{"compound": "cadmium selenide(111) surface", "space_group": "No. 216", "system": "21.2 Å thick slab, stepped cut, 8.67 × 8.67 Å surface cell, γ = 60°", "method": "r²SCAN", "remark": "may depend on the slab's thickness; may be a surface state", "ionization potential, lower of its 2 distinct values [eV]": 5.38, "depth of the highest occupied level below the vacuum level, larger of 2 distinct values [eV]": 5.54}